Computed values

RbMgRhCl6 (P312) was studied in HISS (remark: doubtful), where its hole mass (harmonic mean over directions) equals 5.980 m_e.
Hf_Ti in rhombohedral intermetallic Ti₂Co₃Ni (R3̄m, no. 166) (1-in-8 replacement) was studied in r²SCAN (remark: doubtful: the cells may be in different spin or electronic states, so their differences needn't come from the stated change), where its density of states within about 0.4 eV of the Fermi level equals 0.929 states/eV per atom.